Simulation summary

gas-phase dissociative electron attachment e⁻ + TeCl(NHMe) → Te(NHMe) + Cl⁻ | PBE0-D3(BJ)//ωB97X-D3(BJ) (remark: not checked against measurements) | thermochemical threshold energy at 0 K -0.74 eV
single Cu atom on free-standing monolayer 1H-MoSe2 with a single Mo vacancy | RPBE on r²SCAN+rVV10 geometries (remark: the same calculation in r2SCAN+rVV10 missed its lab check) | binding energy (at its deepest site, against the free atom, positive if bound) 3.91 eV | energy relative to the free atom (at the transition state for passing through) -3.81 eV | energy relative to an adatom on the pristine sheet (at its deepest site) -3.24 eV | energy relative to an adatom on the pristine sheet (at the transition state for passing through) -3.14 eV
HfZrO4 [Pc], F on O's site, polar orthorhombic phase, Hf and Zr in alternate (001) planes, charge +1, on the O site with 2 Hf at 2.04 to 2.13 Å and 1 Zr at 2.17 Å, atom: O with 2 Hf at 2.11 to 2.14 Å and 2 Zr at 2.17 to 2.30 Å, 4.2 Å from the defect | r²SCAN | Bader charge of O (ground state) -1.33 e | change in the Bader charge of O (from the perfect crystal) 0.01 e
Cu (243) surface [Fm-3m, No. 225], vicinal to (111), no surface reconstruction | r²SCAN+rVV10 on rescaled PBEsol geometries (remark: not checked against measurements) | work function 4.58 eV; vs expt.: Cu (Fm-3m): work function 4.6 eV (typical value)
the aqueous oxidation of the Ge-Sn bond of GeH3-SnH3 (a cluster model of GeSn) by HO2⁻, 3 further explicit waters, etchant at 1 mol/L, one-step oxidation | PBE0-D3(BJ)/SMD//B3LYP-D4 (remark: this method missed its lab check) | Gibbs energy of the reactant complex relative to the separated reactants (25 °C) 19.5 kJ/mol | Gibbs energy of the transition state relative to the separated reactants (Ge-O forms, Sn-O forms, Ge-Sn breaks, O-O breaks and H transfer, 25 °C) 96.7 kJ/mol | Gibbs energy of the product complex relative to the separated reactants (25 °C) -306.4 kJ/mol
reaction Ni(tmeda)Cl2(g) + H2(g) → Ni(s) + tmeda(g) + 2 HCl(g), tmeda: tetramethylethylenediamine | optB88-vdW//rev-vdW-DF2 (remark: this method missed its lab check, putting depositions too far uphill) | electronic reaction energy 0.83 eV | reaction free energy with each gas at 1 bar (200 °C) -0.16 eV | reaction free energy with each gas at 1 bar (300 °C) -0.34 eV | reaction free energy with each gas at 1 bar (400 °C) -0.53 eV
hydroxylated m-ZrO2(-111) with 4.5 bridging OH/nm², reaction HfCp2Cl2 → Hf(C5H5)2Cl* + Cl* (HfCp2Cl2 = dichlorobis(cyclopentadienyl)hafnium), 1.33 nm² supercell, gas pressure 10 Pa | transition-state theory on HSE06-D3(BJ)//r²SCAN+rVV10 (remark: r2SCAN+rVV10 missed its lab check on sticking probabilities; includes a rearrangement of the surface; the product can fall back, so it assumes a further step that takes 1 s) | log10 of the net rate per site in s⁻¹, ignoring competing reactions (150 °C) 3.2 | log10 of the net rate per site in s⁻¹, ignoring competing reactions (250 °C) 2.5 | log10 of the net rate per site in s⁻¹, ignoring competing reactions (350 °C) 2.0 | log10 of the net rate per site in s⁻¹, ignoring competing reactions (450 °C) 0.7
gas-phase ion-pair formation e⁻ + SnH2(tBu) → SnH2⁻ + tBu⁺ + e⁻ | CCSD(T)//ωB97X-D3(BJ) (remark: not checked against measurements) | thermochemical threshold energy at 0 K 7.03 eV
isolated neutral H–Rh diatomic system, lowest electronic state found, relative to the separated-atom limit | scalar-relativistic PBE0 (remark: not checked against measurements) | interaction energy (1.2 Å apart) -1.226 eV | interaction energy (1.3 Å apart) -2.203 eV
bare Rh(111), reaction MoO2Cl* → MoO2* + Cl* (further dissociation; following MoO2Cl2 → MoO2Cl* + Cl*; the grafted Mo is bonded to three Rh of the surface), 0.99 nm² cell | r²SCAN+rVV10 (remark: r2SCAN+rVV10's magnetism here may be an artefact) | zero-point correction to the activation barrier -0.02 eV | zero-point correction to the reaction energy -0.01 eV
a-InGaZnO (In:Ga:Zn = 1:2:1), Ga atom (bonded to 4 O; to 5 O without the defect; 3.61 Å from the defect) at interstitial H (charge -1; as H on metal; nearest metals Ga at 1.7 Å, Zn at 1.7 Å, Ga at 2.5 Å, Zn at 2.7 Å and Ga at 3.0 Å) | r²SCAN (remark: such values missed their lab check; a learned potential made the glass; usually not the lowest form at this charge; includes a lasting rearrangement of the glass) | quadrupole coupling C_Q of ⁷¹Ga -15.3 MHz | field-gradient asymmetry η 0.28
adsorbed CH2C on Al/Rh-terminated RhAl(110) | rev-vdW-DF2 | net Bader charge on the adsorbate -0.88 e | work function change on adsorption (one adsorbate per 1.01 nm²) -0.17 eV | highest harmonic wavenumber of the adsorbate 3044 cm-1